First-principles data

Measurements on Co (fcc, Fm-3m) find a work function of 5 eV. vdW-DF-cx predicts that the (001) surface plane of beta-Co (19.3 Å thick film) has a work function φ of 4.5 eV.
DFT (PBE) predicts that monoclinic In2BrCl (Pm, monoclinic) has a calculated E_gap of 1.3 eV.
As measured, ZrO2 (phase not stated) has an electron affinity of 2.4 eV. DFT (PBEsol) predicts that the (010) surface plane of monoclinic ZrO2 (P2_1/c, monoclinic) (10.4 Å thick film) has an electron affinity of 1.5 eV.
rev-vdW-DF2 predicts that an isolated sheet of tetragonal SrBiS2F (P4/nmm, tetragonal) (number of layers: 1) has a cleavage energy of 0.6 J/m².
DFT-LDA gives the (100) surface plane of tetragonal LaNi2P2 (I4/mmm, tetragonal) (7.9 Å thick film) an electronic density of states near the Fermi level (within about 0.2 eV) of 0.721 states/eV per atom.
In experiments on SiO2 (amorphous), the mean surface energy is 0.259 J/m² (296 K, surface enthalpy, dried precipitated silica gel, heat of solution calorimetry). DFT (PBE) gives the (010) surface of SiO2 (Cc) (13.2 Å film) a surface energy of 1.8 J/m².
DFT (PBE) gives rhombohedral InPbTe2 (R-3m, rhombohedral) (remark: doubtful) an electronic density of states near the Fermi level (within about 0.4 eV) of 0.450 states/eV per atom.
In the lab, undoped CdSe (P63mc) shows a band gap of 1.73 eV (bulk). DFT (PBEsol) predicts that a neutral Se vacancy in wurtzite CdSe (P63mc) (36-atom cell) has a calculated maximum bandgap in the neighbourhood of the Fermi energy of 1.147 eV and a calculated gap between the highest occupied and lowest unoccupied levels of 1.147 eV.
WC gives an isolated sheet of Ta3PtS8 a work function φ of 5.2 eV.
DFT (PBEsol) predicts that the (11-20) surface of Pb2STe (R-3m) (4.4 Å film) has a nearest-neighbor distance averaged over all atoms of 2.774 angstrom, a distance between the top and bottom atomic planes of the slab of 2.261 angstrom and a minimum nearest-neighbour distance of 2.693 angstrom.
HSEsol predicts that a (100)-oriented slab of Ba2SnPbO6 (t ≈ 9 Å, outermost O atoms replaced with Se) has an E_vac − E_VBM of 6.9 eV.
GFN1-xTB (tight binding) predicts that a neutral selenium-site vacancy in a sheet of PtSe2 (36-atom host supercell) has a calculated maximum bandgap in the neighbourhood of the Fermi energy of 0.666 eV and a calculated gap between the highest occupied and lowest unoccupied levels of 0.666 eV.